Simulation summary

## La2IrZn (space group P21/m), 193Ir Mössbauer spectrum
DFT (r2SCAN) results
δ_IS (Ir, rel. to Ir metal): 2.17 mm/s

## Ti3Pd3GeSi2 (space group P-62m)
DFT (r2SCAN) results
spectral reflectance R(λ) at 450 nm: 48 %
spectral reflectance R(λ) at 550 nm: 51 %
spectral reflectance R(λ) at 633 nm: 55 %
spectral reflectance R(λ) at 650 nm: 56 %

## lead yttrium oxide PbY2O5 (space group Pbam)
DFT (r2SCAN) results
r2SCAN gap without SOC: 1.49 eV

## titanium antimonide TiSb2 (space group I4/mcm)
DFT (r2SCAN) results
wavelength of the dip in reflectivity: 510 nm
reflectivity at the dip: 52 %